ZrTi2SiO8 (space group #65), (010) face, slab thickness = 9.7 Å | r²SCAN | ionization energy 6.99 eV
Li2Al2Se3S (space group #5) | revTPSS | electron effective mass 0.40 electron masses